First-principles data

According to MEAM (force field), TiPd8 (space group I4/mmm) (remark: without LO-TO splitting) has a highest Γ-point phonon frequency of 248 cm⁻¹.